{"compound": "Nb3Se4", "space_group": "P63/m", "method": "HSE06", "density of states within about 0.4 eV of the Fermi level [states/eV per atom]": 0.317}
{"compound": "RaAs2O6", "space_group": "P-31m", "method": "PBEsol", "remark": "without LO-TO splitting", "highest zone-center phonon [cm⁻¹]": 716}
{"compound": "Ga3BNP3", "space_group": "Amm2", "system": "neutral Ga vacancy (next to 1 N), 32-atom cell, from the pure elements", "method": "PET-OMAD-S+D3(BJ) (machine-learned potential)", "formation energy [eV]": 3.35}
{"compound": "HfZrSn2S8", "space_group": "I-4m2", "method": "LDA", "remark": "doubtful: it includes the strain energy of another functional's geometry", "formation energy [eV per atom]": -0.98}
{"compound": "Ni3Pt3Ge4", "space_group": "Amm2", "system": "neutral vacant Ge site (VGe) (next to 4 Ni and 4 Pt), 30-site supercell, all Δμ = 0 relative to the elemental phases", "method": "AM05", "remark": "doubtful: it includes the strain energy of another functional's geometry", "formation energy [eV]": 2.19}
{"compound": "AsSe2", "space_group": "C2/m", "system": "nanosheet, layer count 2", "method": "r2SCAN+D3(BJ)", "hole mass (harmonic mean over directions) [m_e]": 0.244}
{"compound": "Al4Ag2Ni", "space_group": "I4mm", "system": "neutral vacant Al site (VAl) (next to 4 Ni), 35-site supercell, all Δμ = 0 relative to the elemental phases", "method": "HSE06", "remark": "doubtful: it includes the strain energy of another functional's geometry", "formation energy [eV]": 1.21}
{"compound": "Hf2CN4 (11-20)", "space_group": "P-3m1", "system": "t_film = 8.8 Å", "method": "HISS+SOC", "electron affinity [eV]": 2.50}
{"compound": "Al2S2Se", "space_group": "I41md", "system": "neutral antisite Se on the S sublattice (SeS), 40-site supercell, all Δμ = 0 relative to the elemental phases", "method": "r2SCAN", "formation energy [eV]": 0.49}
{"compound": "NiFe4", "space_group": "R-3m", "method": "r2SCAN+rVV10", "remark": "doubtful: it includes the strain energy of another functional's geometry", "formation energy [eV per atom]": 0.06}
{"compound": "Al2PAs", "space_group": "R3m", "system": "neutral As vacancy (site 1 of 4), 48-atom cell", "method": "HSE06", "theoretical widest gap near the Fermi level [eV]": 0.851, "theoretical gap between filled and empty levels [eV]": 0.000, "net spin moment of the cell [μB]": 1, "largest spin moment on one atom [μB]": 0.073}
{"compound": "Hf5TeSe7", "space_group": "Cm", "method": "PBEsol", "formation energy [eV per atom]": -1.24}
{"compound": "GaLuO3", "space_group": "R-3c", "method": "HSE06", "density [g/cm³]": 9.036, "mean distance to the nearest neighbour [Å]": 2.002, "lattice constant a [Å]": 5.390, "lattice constant c [Å]": 12.83, "mean distance from Lu to its 3 nearest neighbours [Å]": 2.161, "expt.": "GaLuO3 (phase not stated): density = 8.8 g/cm³"}
{"compound": "Cu2Ca4S3O3", "space_group": "C2", "method": "MACE-MPA-0 (machine-learned potential)", "formation energy [eV per atom]": -1.77}
{"compound": "magnesium cyanamide", "system": "(11-20)-oriented film, t ≈ 8 Å, outermost Mg atoms replaced with Ba", "method": "r2SCAN", "ionization energy [eV]": 2.67}
{"compound": "Cu3FrS2", "space_group": "P-3m1", "system": "neutral antisite S on the Cu sublattice (SCu), 36-atom simulation cell", "method": "HSE06", "remark": "doubtful", "net spin moment of the cell [μB]": 1}
{"compound": "InAgAu (110)", "space_group": "I4mm", "system": "t_film = 10.1 Å", "method": "r2SCAN", "mean distance to the nearest neighbour [Å]": 2.903, "distance between the film's outermost nuclei [Å]": 7.992, "shortest distance between two atoms [Å]": 2.897}
{"compound": "BiSc4AsSe2", "space_group": "P2/m", "system": "neutral vacant Se site (VSe) (site 2 of 2), 32-site supercell, all Δμ = 0 relative to the elemental phases", "method": "SevenNet-l3i5 (machine-learned potential)", "formation energy [eV]": 4.15}
{"compound": "BiZrHfSb", "system": "(11-20)-oriented film, t ≈ 10 Å, outermost Bi atoms replaced with Pb", "method": "HSE03", "work function [eV]": 3.94}
{"compound": "CoO", "space_group": "P63mc", "system": "(10-10) surface, 11.7 Å film", "method": "PBEsol", "remark": "not the ground state; doubtful", "largest spin moment on one atom [μB]": 2.027}
{"compound": "NiNbGe (100)", "space_group": "Pnma", "system": "t_film = 9.4 Å", "method": "vdW-DF3-opt1", "density of states within about 0.2 eV of the Fermi level [states/eV per atom]": 0.934}
{"compound": "La2W2O9", "space_group": "P-1", "system": "Sr substituting for La (site 2 of 2), 1 in 4", "method": "r2SCANh", "theoretical widest gap near the Fermi level [eV]": 2.377, "theoretical gap between filled and empty levels [eV]": 2.037, "net spin moment of the cell [μB]": 1, "largest spin moment on one atom [μB]": 0.544}
{"compound": "Au2YbSi2 (100)", "space_group": "I4/mmm", "system": "t_film = 8.5 Å", "method": "SG4", "work function [eV]": 4.24}
{"compound": "Al3Zr5N", "space_group": "P63/mcm", "method": "TPSS", "density of states within about 0.4 eV of the Fermi level [states/eV per atom]": 0.711}
{"compound": "GaCu2PtSc4 (10-10)", "space_group": "R-3m", "system": "t_film = 4.0 Å", "method": "HSE06", "density of states within about 0.2 eV of the Fermi level [states/eV per atom]": 0.722}
{"compound": "Ta2W3S8Se2", "space_group": "Cm", "system": "sheet, 1 layer", "method": "r2SCAN", "ionization energy [eV]": 5.84}
{"compound": "Ag2CaGeS4 (100)", "space_group": "I222", "system": "t_film = 13.5 Å", "method": "rev-vdW-DF2", "electron affinity [eV]": 4.88}
{"compound": "FeTaZr2", "system": "(110)-oriented film, t ≈ 9 Å, outermost Fe atoms replaced with Mn", "method": "PBEsol", "mean distance to the nearest neighbour [Å]": 2.613, "height between the outermost atoms [Å]": 6.736, "distance from a replaced site to the nearest atom of the rest of the film [Å]": 2.451}
{"compound": "Al2Ga6P3As5", "space_group": "Pm", "system": "neutral vacant P site (VP) (site 2 of 3), 32-atom simulation cell", "method": "HSE06", "theoretical widest gap near the Fermi level [eV]": 0.299, "theoretical gap between filled and empty levels [eV]": 0.000}
{"compound": "InScSr (100)", "space_group": "P4/nmm", "system": "t_film = 9.8 Å", "method": "HSE06", "remark": "doubtful: it includes the strain energy of another functional's geometry", "surface energy [J/m²]": 0.91}
{"compound": "SrAg2Zn", "space_group": "R3m", "system": "neutral Ag interstitial, 32-atom cell, from the pure elements", "method": "PBEsol", "formation energy [eV]": 0.08}
{"compound": "GaIr2YCa (010)", "space_group": "Imm2", "system": "t_film = 8.6 Å", "method": "r2SCAN+D3(BJ)", "remark": "doubtful", "density of states within about 0.2 eV of the Fermi level [states/eV per atom]": 0.469}